Calculated properties

We ran r²SCAN on Ir3ZnIn2 (space group P4/mmm) and found that its ω$_p$ is 5.11 eV, its Fermi velocity v$_F$ (rms) is 8.87 ×10⁵ m/s, its resistivity–mean free path product (ρλ) is 17.7 ×10⁻¹⁶ Ω m², its smallest intraband plasma frequency is 4.27 eV, its maximum plasma frequency is 5.49 eV and its ρλ along the most favorable axis is 15.1 ×10⁻¹⁶ Ω m².
When Ca$_3$Co$_2$Si$_4$O$_{14}$ (space group Cm, No. 8) is calculated with r2SCAN+U shifted to the HSE06 gap, the absorption threshold for vertical transitions at α = 1 μm⁻¹ is 3.39 eV, the calculated absorption onset relative to the band gap is 0.05 eV, the absorption threshold for vertical transitions at α = 10 μm⁻¹ is 4.07 eV, the α$_{direct}$ at λ = 589 nm is 0.00 per μm and the ideal PCE at 0.5 μm absorber thickness (direct transitions only) is 1.7 %.
We ran r2SCAN+rVV10 on CsIrHBr6 (space group P1) and found that its effective mass of electrons is 7.30 m_0.
We ran r²SCAN on the V-W-Mo compound VW$_2$Mo$_2$ (space group R$\bar{3}$m, No. 166) and found that its volume-specific absorption cross-section σ$_{abs}$/V of a small sphere in H₂O (400–700 nm) is 10 μm²/μm³ and its volume-specific absorption cross-section σ$_{abs}$/V of a small sphere in H₂O (700–1350 nm) is 4.1 μm²/μm³.
We ran r2SCAN+rVV10 on HgCdTe2 (space group P3m1) and found that its effective mass of electrons is 0.04 m_0.
When LaAsSe$_3$ (space group Pnma, No. 62) is calculated with r²SCAN, the n(La 5d) per atom summed over filled states is 1.7, the n(La 4f) per atom summed over filled states is 0.2, the centroid of the occupied La 4f PDOS (E$_{VBM}$ = 0) is -1.94 eV, the n(As 4s) per atom summed over filled states is 1.9, the centroid of the occupied As 4s PDOS (E$_{VBM}$ = 0) is -10.45 eV and the n(As 4p) per atom summed over filled states is 2.7.
We ran r²SCAN on the V-Cu-Zn compound VCuZn$_3$ (space group C2/m, No. 12) and found that its size of the Cu NMR quadrupolar coupling C$_Q$ is 5.53 MHz and its highest pure quadrupole resonance frequency of copper is 2.96 MHz.
When Na$_2$B$_2$Se$_7$ (space group C2/c, No. 15) is calculated with r²SCAN, the elastic modulus c$_{46}$ is -2.4 GPa.
We ran r²SCAN on magnesium palladium arsenide (MgPd$_6$As$_4$) (space group P$\bar{6}$m2, No. 187) and found that its modulus of rigidity is 15.2 GPa, its elastic modulus is 43.9 GPa, its ν is 0.45, its ρ is 8.78 g cm⁻³, its inverse volume compressibility is 135 GPa and its A^U is 2.3.
We ran r2SCAN+rVV10 on ordered In$_{0.5}$Al$_{0.5}$Se (space group Cm, No. 8) and found that its energy spacing of the two uppermost valence bands is 0.54 eV.
We ran r²SCAN on lutetium yttrium oxide (Lu$_5$Y$_{11}$O$_{24}$) (space group P1, No. 1) and found that its elastic modulus c$_{11}$ is 255 GPa, its elastic modulus c$_{12}$ is 103 GPa, its elastic modulus c$_{13}$ is 102 GPa, its elastic modulus c$_{22}$ is 249 GPa, its elastic modulus c$_{23}$ is 109 GPa and its elastic modulus c$_{33}$ is 251 GPa.
When the Sr-Pt-Zn-Al compound SrPtZnAl$_2$ (space group I4mm, No. 107) is calculated with r²SCAN, the modulus of rigidity is 34.5 GPa, the elastic modulus is 89.7 GPa, the ν is 0.30, the ρ is 6.59 g cm⁻³, the inverse volume compressibility is 75.0 GPa and the A^U is 0.35.
We ran r²SCAN on vanadium boride (VB) (space group I4$_1$/amd, No. 141) and found that its real relative permittivity (n² − k²) at 633 nm is 4.8 and its imaginary dielectric function ε$_2$(633 nm) is 23.
We ran r²SCAN on ScNb3In2C2 (space group P3m1) and found that its ħω_p (intraband, unscreened) is 2.14 eV, its minimum unscreened ħω_p over polarizations is 0.98 eV, its lowest plasmon energy is 16.29 eV, its opaque-surface solar absorptance α$_{sol}$ is 46 %, its light transmittance τ$_v$ of a 10 nm layer is 22 % and its hyperbolic spectral bandwidth Δ(ħω) is 0.00 eV.
We ran r2SCAN+rVV10 on CeSbBr$_6$ (space group C2/m, No. 12) and found that its calculated direct band gap is 1.00 eV and its calculated band-gap energy (incl. SOC) is 0.96 eV.
We ran r²SCAN on Ag2Au8In (space group C2/m) and found that its n(In 5p) per atom summed over filled states is 2.3 and its In 5p-band center vs. E$_F$ (occupied states) is -4.05 eV.
When Mo2O4(P2O7) (space group Pnma) is calculated with r²SCAN, the calculated band gap E$_g$ is 3.1 eV.
When La$_4$Bi$_2$SbSe (space group P2/m, No. 10) is calculated with r2SCAN+rVV10, the ω$_p$ is 3.05 eV, the Fermi velocity v$_F$ (rms) is 6.29 ×10⁵ m/s, the resistivity–mean free path product (ρλ) is 33.4 ×10⁻¹⁶ Ω m², the smallest intraband plasma frequency is 3.00 eV, the maximum plasma frequency is 3.09 eV and the ρλ along the most favorable axis is 32.5 ×10⁻¹⁶ Ω m².
When gadolinium gallium oxide (Gd$_3$GaO) (space group Pm$\bar{3}$m, No. 221) is calculated with r²SCAN, the ħω_p (intraband, unscreened) is 2.33 eV, the lowest plasmon energy is 9.00 eV, the −Re(ε)/Im(ε) at a wavelength of 633 nm is 0.25, the opaque-surface solar absorptance α$_{sol}$ is 44 %, the light transmittance τ$_v$ of a 10 nm layer is 26 % and the average interband contribution to Im(ε) in the 800–2500 nm range is 28.
We ran r²SCAN on ZnVAsO$_6$ (space group P$\bar{3}$1c, No. 163) and found that its effective mass of electrons is 1.10 m_0.
When CeMg2TiN4 (space group Pmn21) is calculated with r²SCAN, the electron effective mass along the a axis is 5.3 m_0, the electron mass parallel to the b-axis is 16 m_0 and the m$_e$*[001] is 26 m_0.
When FeAlF5 (space group Immm) is calculated with HSE06, the calculated direct band gap is 4.62 eV.
We ran r²SCAN on the Sr-Ag-Ga compound Sr$_5$Ag$_2$Ga (space group I4/mcm, No. 140) and found that its atomic volume is 35 Å³/atom.
When potassium sodium mercury fluoride (K$_4$NaHg$_3$F$_{12}$) (space group Im$\bar{3}$m, No. 229) is calculated with r²SCAN, the mercury 5d density of states at the Fermi energy per eV per mercury atom is 0.61 and the fluorine 2p density of states at the Fermi energy per eV per fluorine atom is 0.27.
When InSiS3 (space group P-31m) is calculated with r2SCAN+rVV10, the energy spacing of the two uppermost valence bands is 0.29 eV.
When Sr$_8$P$_5$Te (space group I$\bar{4}$, No. 82) is calculated with r2SCAN+rVV10, the interband ε$_2$ at 3 eV is 11 and the interband ε$_2$ at 5 eV is 8.8.
When copper titanium sulfide (CuTi$_4$S$_8$) (space group F$\bar{4}$3m, No. 216) is calculated with r²SCAN, the average Bader charge of Cu is 0.63 e, the average Bader charge of Ti is 1.84 e and the average Bader charge of S is -1.00 e.
When Ti$_2$MnPt$_2$CuAl$_2$ (space group P$\bar{4}$m2, No. 115) is calculated with r²SCAN (remark: metallic, and in good metals electrons carry most of the heat), the bulk-to-shear modulus ratio is 3.23, the longitudinal sound velocity is 4.89 km/s, the transverse speed of sound is 2.29 km/s, the average sound speed v$_{avg}$ is 2.58 km/s, the Debye characteristic temperature is 315 K and the minimum phonon thermal conductivity is 0.89 W/mK.
We ran r²SCAN on the Rh-Zr-Al compound Rh$_2$ZrAl (space group I4/mmm, No. 139) and found that its N(E$_F$) is 0.29 per eV per atom.
We ran r²SCAN on Cs2TlF5 (space group C2/m) and found that its E$_f$ is -2.6 eV/atom.
We ran r²SCAN on BaSrH2Cl2 (space group P4mm) and found that its electron DOS mass m$_{de}$ is 0.58 m_0, its conduction band effective density of states N$_c$ at 300 K is 1.1e+19 cm⁻³, its energy difference between the first and second conduction bands is 0.95 eV, its m$_h$* is 5.6 m_0, its density of states effective mass of holes is 8.8 m_0 and its N$_v$ at 300 K is 6.6e+20 cm⁻³.
We ran r²SCAN on Y$_4$B$_3$C$_4$ (space group P$\bar{1}$, No. 2) and found that its yttrium 4d density of states at the Fermi energy per eV per yttrium atom is 0.25, its boron 2p density of states at the Fermi energy per eV per boron atom is 0.11 and its carbon 2p density of states at the Fermi energy per eV per carbon atom is 0.10.